HISS gives a neutral Au-on-Ca antisite in Ca2AuCuP2 in P-6m2 (24-atom cell) (remark: doubtful: the average over energy may be far from the value at the Fermi level itself, and can even change the other way) a density of states within about 0.4 eV of the Fermi level of 0.081 states/eV per atom.
DFT (PBEsol) gives the Sb<sub>Hg</sub> defect in triclinic HgCdMg<sub>2</sub>Se<sub>4</sub> in #1 (site fraction 1/4) (remark: doubtful: the moment doesn't fit the electron count, so bands are partly filled on this k-mesh) a calculated widest gap near the Fermi level of 0.927 eV and a calculated gap between filled and empty levels of 0.000 eV.
DFT (PBEsol) gives monoclinic Ga<sub>2</sub>Y<sub>5</sub>Ge<sub>2</sub> in #8 a volume of 23.4 Å³/atom.
SevenNet-l3i5 (machine-learned potential) gives orthorhombic CoAc<sub>4</sub>Cl<sub>5</sub> (100) in #71 (8.0 Å thick film) a surface energy of 0.26 J/m2.